## SrGeF4 [#129]
DD-r2SCANH with spin-orbit coupling results
energy by which the lowest direct gap exceeds the band gap with the DD-r2SCANH functional: 0.00 eV